First-principles data

Compound; Space group; Case; Functional; Theoretical energy band gap [eV]
monoclinic Mg2GeSiN4; No. 7; at 10 GPa; PBEsol; 3.84